First-principles data

[LC-ωPBE-D3(BJ)/SMD//B3LYP-D4 with no outer waters and a literature proton hydration energy] deprotonation of [RuO(OH)₄] to [RuO₃(OH)(H₂O)]⁻ and H⁺ in aqueous solution (remark: the same calculation in ωB97M-V/SMD missed its lab check; the method's mean absolute error on like measurements is 4.1 log units): ionisation constant pKa at 25 °C = 9.0
[ωB97M-V/SMD//B3LYP-D4 with no outer waters and a literature proton hydration energy] ionization equilibrium [RuF₄(H₂O)₂]⁻ ⇌ H⁺ + [RuF₄(OH)(H₂O)]²⁻ in water (remark: this method missed its lab check; the method's mean absolute error on like measurements is 4.1 log units): ionisation constant pKa at 25 °C = 9.9, ΔG°_rxn(25 °C) = 56.6 kJ/mol
[DLPNO-CCSD(T)/CBS//B3LYP-D4 plus ωB97M-V/SMD solvation with no outer waters and a literature proton hydration energy] loss of H⁺ from [Ti(H₃SiO₄)(OH)(H₂O)₄]²⁺ to form [Ti(H₃SiO₄)(OH)₂(H₂O)₃]⁺ in aqueous solution, ligand, in any protonation state: silicate (remark: the same calculation in ωB97M-V/SMD missed its lab check; the method's mean absolute error on like measurements is 4.4 log units): ionisation constant pKa at 25 °C = -5.0
[ωB97M-V/C-PCM//B3LYP-D4 with no outer waters and a literature proton hydration energy] ionization equilibrium [MnCl(H₂O)₅]⁺ ⇌ H⁺ + [MnCl(OH)(H₂O)₄] in aqueous media (remark: the same calculation in ωB97M-V/SMD missed its lab check; a structure keeps a stray imaginary mode): ionisation constant pKa at 25 °C = 11.5
[r²SCAN-D4/SMD//B3LYP-D4 with 12 explicit outer waters] the aqueous equilibrium [Cu(CH2N5)(H2O)5]⁺ ⇌ [Cu(CH2N5)(OH)(H2O)3] + H2O + H⁺, ligand, in any protonation state: 5-aminotetrazolate (remark: the same calculation in ωB97M-V/SMD missed its lab check; the method's mean absolute error on like measurements is 2.6 log units; a structure keeps a stray imaginary mode): ionisation constant pKa at 25 °C = 5.0
[ωB97M-V/SMD//B3LYP-D4 with no outer waters and a literature proton hydration energy] the aqueous equilibrium [Ti(OH)(H2O)5]²⁺ ⇌ [Ti(OH)2(H2O)4]⁺ + H⁺ (remark: this method missed its lab check; the method's mean absolute error on like measurements is 4.1 log units): ionisation constant pKa at 25 °C = 2.2, ΔG°_rxn(25 °C) = 12.4 kJ/mol
[PBE0-D3(BJ)/SMD//B3LYP-D4 with 12 explicit outer waters] acid ionization of [Ga(NH₃)₃(H₂O)₃]³⁺ in water to H⁺ and the conjugate base [Ga(NH₃)₃(OH)(H₂O)₂]²⁺ (remark: the same calculation in ωB97M-V/SMD missed its lab check; the method's mean absolute error on like measurements is 2.2 log units): ionisation constant pKa at 25 °C = 1.5
[LC-ωPBE-D3(BJ)/SMD//B3LYP-D4 with no outer waters and a literature proton hydration energy] aqueous equilibrium [Ni(C4H5O6)(H2O)4]⁺ + H2O ⇌ [Ni(C4H4O6)(H2O)5] + H⁺, ligand, in any protonation state: L-tartrate (remark: the same calculation in ωB97M-V/SMD missed its lab check; the method's mean absolute error on like measurements is 4.1 log units): ionisation constant pKa at 25 °C = 4.5
[ωB97M-V/C-PCM//B3LYP-D4 with no outer waters and a literature proton hydration energy] the aqueous equilibrium [MnF(H2O)5]²⁺ ⇌ [MnF(OH)(H2O)4]⁺ + H⁺ (remark: the same calculation in ωB97M-V/SMD missed its lab check): ionisation constant pKa at 25 °C = -12.3
[LC-ωPBE-D3(BJ)/SMD//B3LYP-D4 with no outer waters and a literature proton hydration energy] the aqueous equilibrium [Fe(C6H5N3)(H2O)5]³⁺ ⇌ [Fe(C6H5N3)(OH)(H2O)4]²⁺ + H⁺, ligand, in any protonation state: benzotriazole (remark: the same calculation in ωB97M-V/SMD missed its lab check; the method's mean absolute error on like measurements is 4.1 log units): ionisation constant pKa at 25 °C = -6.1
[DLPNO-CCSD(T)/CBS//B3LYP-D4 plus ωB97M-V/SMD solvation with no outer waters and a literature proton hydration energy] loss of H⁺ from [Ru(C₂H₃N₃)(H₂O)₅]²⁺ to form [Ru(C₂H₂N₃)(H₂O)₅]⁺ in aqueous solution, ligand, in any protonation state: 1,2,4-triazole (remark: the same calculation in ωB97M-V/SMD missed its lab check; the method's mean absolute error on like measurements is 4.4 log units): ionisation constant pKa at 25 °C = 6.3
[PBE0-D3(BJ)/SMD//B3LYP-D4 with no outer waters and a literature proton hydration energy] formation of [MoO(OH)₅]²⁻ and H⁺ from [MoO(OH)₄]⁻ and H₂O in water (remark: the same calculation in ωB97M-V/SMD missed its lab check; the method's mean absolute error on like measurements is 4.1 log units): ionisation constant pKa at 25 °C = 26.1
[ωB97M-V/C-PCM//B3LYP-D4 with no outer waters and a literature proton hydration energy] ionization equilibrium [NbOCl₂(OH)₂(H₂O)]⁻ ⇌ H⁺ + [NbOCl₂(OH)₃]²⁻ in water (remark: the same calculation in ωB97M-V/SMD missed its lab check): ionisation constant pKa at 25 °C = 4.2
[ωB97M-V/SMD//B3LYP-D4 with 12 explicit outer waters] the aqueous equilibrium [In(NH2OH)(H2O)5]³⁺ ⇌ [In(NH2OH)(OH)(H2O)4]²⁺ + H⁺, ligand, in any protonation state: hydroxylamine (remark: this method missed its lab check; the method's mean absolute error on like measurements is 1.6 log units): ionisation constant pKa at 25 °C = 2.4, ΔG°_rxn(25 °C) = 14.0 kJ/mol
[DLPNO-CCSD(T)/CBS//B3LYP-D4 plus ωB97M-V/SMD solvation with no outer waters and a literature proton hydration energy] aqueous acid–base equilibrium [Sb(H₂PO₄)(OH)₂(H₂O)₂] ⇌ [Sb(HPO₄)(OH)₂(H₂O)]⁻ + H⁺ + H₂O, ligand, in any protonation state: phosphate (remark: the same calculation in ωB97M-V/SMD missed its lab check; the method's mean absolute error on like measurements is 4.4 log units): ionisation constant pKa at 25 °C = 2.8
[PBE0-D3(BJ)/SMD//B3LYP-D4 with no outer waters and a literature proton hydration energy] the aqueous equilibrium [In(C3H2O4)(H2O)4]⁺ ⇌ [In(C3H2O4)(OH)(H2O)3] + H⁺, ligand, in any protonation state: malonate (remark: the same calculation in ωB97M-V/SMD missed its lab check; the method's mean absolute error on like measurements is 4.1 log units): ionisation constant pKa at 25 °C = 2.5
[ωB97M-V/SMD//B3LYP-D4 with 12 explicit outer waters] loss of H⁺ from [TiO(C₂H₄O₂)(H₂O)₄]²⁺ to form [TiO(C₂H₃O₂)(H₂O)₄]⁺ in aqueous solution, ligand, in any protonation state: acetate (remark: this method missed its lab check; the method's mean absolute error on like measurements is 1.6 log units): ionisation constant pKa at 25 °C = -2.5, ΔG°_rxn(25 °C) = -14.0 kJ/mol
[LC-ωPBE-D3(BJ)/SMD//B3LYP-D4 with no outer waters and a literature proton hydration energy] loss of H⁺ from [Ge(H₂O)₄]²⁺ to form [Ge(OH)(H₂O)₃]⁺ in aqueous solution (remark: the same calculation in ωB97M-V/SMD missed its lab check; the method's mean absolute error on like measurements is 4.1 log units): ionisation constant pKa at 25 °C = -7.5
[r²SCAN-D4/SMD//B3LYP-D4 with 12 explicit outer waters] loss of H⁺ from [Cd(C₃H₄N₂)(H₂O)₅]²⁺ to form [Cd(C₃H₃N₂)(H₂O)₅]⁺ in aqueous solution, ligand, in any protonation state: pyrazole (remark: the same calculation in ωB97M-V/SMD missed its lab check; the method's mean absolute error on like measurements is 2.6 log units): ionisation constant pKa at 25 °C = 8.6
[r²SCAN-D4/SMD//B3LYP-D4 with no outer waters and a literature proton hydration energy] the aqueous equilibrium [Ti(C6H5O7)(OH)(H2O)2] ⇌ [Ti(C6H5O7)(OH)2(H2O)]⁻ + H⁺, ligand, in any protonation state: citrate (remark: the same calculation in ωB97M-V/SMD missed its lab check; the method's mean absolute error on like measurements is 4.0 log units): ionisation constant pKa at 25 °C = 0.7
[ωB97M-V/SMD//B3LYP-D4 with 12 explicit outer waters plus a DLPNO-CCSD(T) correction found without them] ionization of C₃H₃O₄⁻ to its conjugate base C₃H₂O₄²⁻ and H⁺ in aqueous solution, ligand, in any protonation state: malonate (remark: the method's mean absolute error on like measurements is 1.0 log units; a structure keeps a stray imaginary mode): ionisation constant pKa at 25 °C = 5.8
[PBE0-D3(BJ)/SMD//B3LYP-D4 with 12 explicit outer waters] ionization of C₂H₃O₃⁻ to its conjugate base C₂H₂O₃²⁻ and H⁺ in aqueous solution, ligand, in any protonation state: glycolate (remark: the method's mean absolute error on like measurements is 1.6 log units): ionisation constant pKa at 25 °C = 13.4
[ωB97M-V/C-PCM//B3LYP-D4 with no outer waters and a literature proton hydration energy] loss of H⁺ from [Ni(C₃H₄N₂)(H₂O)₅]²⁺ to form [Ni(C₃H₄N₂)(OH)(H₂O)₄]⁺ in aqueous solution, ligand, in any protonation state: pyrazole (remark: the same calculation in ωB97M-V/SMD missed its lab check): ionisation constant pKa at 25 °C = 7.1
[PBE0-D3(BJ)/SMD//B3LYP-D4 with no outer waters and a literature proton hydration energy] the aqueous equilibrium [Zr(O2)(OH)2(H2O)2] ⇌ [Zr(O2)(OH)3(H2O)]⁻ + H⁺, ligand, in any protonation state: peroxide (remark: the same calculation in ωB97M-V/SMD missed its lab check; the method's mean absolute error on like measurements is 4.1 log units): ionisation constant pKa at 25 °C = 8.8